{"formula": "strontium tantalum germanide (SrTaGe3)", "sg": "P63/mmc", "xc": "r2SCAN", "formation energy from the elements [eV atom⁻¹]": -0.43}
{"formula": "B2 cesium iodide", "xc": "r2SCAN+rVV10", "formation energy from the elements [eV atom⁻¹]": -1.80, "observed": "formation enthalpy = -336.7 kJ/mol (B2, 298 K)"}
{"formula": "antiperovskite Dy3InN", "xc": "r2SCAN", "formation energy from the elements [eV atom⁻¹]": -1.20}
{"formula": "Ca-Mg-Au compound CaMgAu2", "sg": "R-3m", "xc": "r2SCAN", "formation energy from the elements [eV atom⁻¹]": -0.70}
{"formula": "Pb2Cu(PO4)2", "sg": "C2/m", "xc": "r2SCAN", "formation energy from the elements [eV atom⁻¹]": -1.94}
{"formula": "Na4NiRuO6", "sg": "C2", "xc": "r2SCAN+U", "formation energy from the elements [eV atom⁻¹]": -1.54}
{"formula": "La-Mg compound La4Mg", "sg": "R-3m", "xc": "r2SCAN", "formation energy from the elements [eV atom⁻¹]": -0.01}
{"formula": "sodium strontium protactinium sulfide (Na2SrPaS4)", "sg": "I-4m2", "xc": "r2SCAN+rVV10", "formation energy from the elements [eV atom⁻¹]": -1.89}
{"formula": "strontium copper aluminum sulfide (SrCu2AlS4)", "sg": "I-42m", "xc": "r2SCAN", "formation energy from the elements [eV atom⁻¹]": -1.12}
{"formula": "Nd2(C3H2O6)3·6H2O", "sg": "R32", "xc": "r2SCAN+rVV10", "formation energy from the elements [eV atom⁻¹]": -1.36}
{"formula": "C18H9Cl3FeI2", "sg": "P-1", "xc": "r2SCAN+rVV10", "formation energy from the elements [eV atom⁻¹]": 0.13}
{"formula": "Pd5AuBi4", "sg": "I4", "xc": "r2SCAN", "formation energy from the elements [eV atom⁻¹]": -0.17}
{"formula": "Co6OF11", "sg": "Amm2", "xc": "r2SCAN+U", "formation energy from the elements [eV atom⁻¹]": -2.22}
{"formula": "Ca2CoRu3Si4", "sg": "P-4m2", "xc": "r2SCAN", "formation energy from the elements [eV atom⁻¹]": -0.71}
{"formula": "C6H15Cl3N3Sc", "sg": "P21/m", "xc": "r2SCAN+rVV10", "formation energy from the elements [eV atom⁻¹]": -0.48}
{"formula": "NH4CsI2", "sg": "I41/amd", "xc": "r2SCAN+rVV10", "formation energy from the elements [eV atom⁻¹]": -0.79}
{"formula": "Sc-Zr-Pt-Ga compound ScZrPt4Ga2", "sg": "P-6m2", "xc": "r2SCAN", "formation energy from the elements [eV atom⁻¹]": -1.10}
{"formula": "MnTa2Se2S4", "sg": "Cc", "xc": "r2SCAN+rVV10", "formation energy from the elements [eV atom⁻¹]": -0.99}
{"formula": "C40H18F10O8", "sg": "P-1", "xc": "r2SCAN+rVV10", "formation energy from the elements [eV atom⁻¹]": -0.31}
{"formula": "Mn-Fe compound Mn2Fe3", "sg": "P4/mmm", "xc": "r2SCAN", "formation energy from the elements [eV atom⁻¹]": 0.12}
{"formula": "niobium telluride (Nb5Te8)", "sg": "P312", "xc": "r2SCAN+rVV10", "formation energy from the elements [eV atom⁻¹]": -0.54}
{"formula": "Cr2MnAl", "sg": "Immm", "xc": "r2SCAN", "formation energy from the elements [eV atom⁻¹]": -0.12}
{"formula": "Li2CuAt3", "sg": "Cc", "xc": "r2SCAN+rVV10", "formation energy from the elements [eV atom⁻¹]": -0.73}
{"formula": "Sc-Zn compound Sc3Zn", "sg": "Immm", "xc": "r2SCAN", "formation energy from the elements [eV atom⁻¹]": -0.17}